DFT results

crystal  symmetry  case  theory  ionization potential [eV]
orthorhombic Cd2SeTe(100)  #31  4.4 Å thick film  PBE0@PBE  6.63